When tetragonal Zr2CN [P4/nmm, tetragonal] is calculated with DFT-r2SCAN, the ΔE_f is -1.5 eV per atom.

We ran r2SCAN+rVV10 on triclinic Bi16O7SF32 [P1, triclinic] and found that its net magnetic moment μ is 0.0 μB/atom.

When orthorhombic NbPd2 [Immm, orthorhombic] is calculated with DFT-r2SCAN, the ΔE_f is -0.4 eV per atom.

When Ba4Ga2HfTeO12 [R-3m] is calculated with HSEsol, the V/N is 13 Å^3/atom.

We ran DFT-r2SCAN on K2ThTi2O7 [Cmc21] and found that its volumetric mass density is 5.30 g/cm3, its formation energy ΔE_cp relative to the most competing phases is 10 meV/atom and its cohesive energy (E_coh) is 6.29 eV per atom.

We ran DFT-r2SCAN on rhombohedral Hf3AsN3 [R3m, rhombohedral] and found that its shear modulus is 75 GPa and its elastic modulus (E) is 198 GPa.

We ran DFT-r2SCAN on monoclinic Li2Sr3Al2ON4 [P21/c, monoclinic] and found that its B_0 is 93 GPa.

We ran r2SCAN+rVV10, against HSE06's band edges on Mg_Al in orthorhombic Ba2BiAlS5 [Pnma, orthorhombic] and found that its E_A − E_V for Mg is 0.72 eV and its depth of the defect's deepest level from the nearer band edge is 0.72 eV.

We ran DFT-r2SCAN on monoclinic Ru2Ir2Si3P [P21/c, monoclinic] and found that its V/N is 14 Å^3/atom.

When tetragonal SrAg2Au4 [I4/mmm, tetragonal] is calculated with r2SCAN+rVV10, the B_0 is 102 GPa.

When trigonal Li2Mo6Se3S3 [P-3, trigonal] is calculated with r2SCAN+rVV10, the ΔE_f is -0.7 eV per atom.

When orthorhombic BaScN3 (111) [Cmme, orthorhombic] is calculated with r2SCAN+rVV10, the surface energy σ is 0.8 J/m^2.

When orthorhombic Li3I2Br (100) [Cmc21, orthorhombic] is calculated with r2SCAN+rVV10, the surface energy σ is 0.2 J/m^2.

We ran DFT-r2SCAN on monoclinic Ag2Te3O8 [P21/c, monoclinic] and found that its volumetric mass density is 6.29 g/cm3, its formation energy ΔE_cp relative to the most competing phases is 52 meV/atom and its cohesive energy (E_coh) is 3.52 eV per atom.

We ran DFT-r2SCAN on the (10-1) facet of monoclinic tantalum diantimonide (TaSb2) [C2/m, monoclinic] and found that its surface energy σ is 0.9 J/m^2.

We ran DFT-r2SCAN on tetragonal Mo3Pd25In4 [P4mm, tetragonal] and found that its volumetric mass density is 11.47 g/cm3, its formation energy ΔE_cp relative to the most competing phases is 36 meV/atom, its cohesive energy (E_coh) is 4.29 eV per atom and its density of states at the Fermi level is 0.53 per eV per atom.

When cubic MnCoRhSb [F-43m, cubic] is calculated with DFT-r2SCAN, the shear modulus is 71 GPa and the elastic modulus (E) is 187 GPa.

We ran DFT-r2SCAN on Mg15Hf16WN32 [Pmm2] and found that its B_0 is 212 GPa.

When Hf16Ta4TlC16Sb8 [P-3m1] is calculated with r2SCAN+rVV10, the V/N is 17 Å^3/atom.

When tetragonal CsLiS [P4/nmm, tetragonal] is calculated with r2SCAN+rVV10, the ΔE_f is -1.4 eV per atom.

When orthorhombic Fe3RuOs4 [Amm2, orthorhombic] is calculated with DFT-r2SCAN, the shear modulus is 166 GPa and the elastic modulus (E) is 417 GPa.

When trigonal FeCoPt7 (0001) [P312, trigonal] is calculated with DFT-r2SCAN, the surface energy σ is 1.2 J/m^2.

We ran DFT-HSE06 on trigonal Ga2Al4O9 [P-3c1, trigonal] and found that its net magnetic moment μ is 0.0 μB/atom.

When monoclinic Li2Ca5(CO3)6·2H2O [P21/c, monoclinic] is calculated with HSE06+D3, the V/N is 11 Å^3/atom.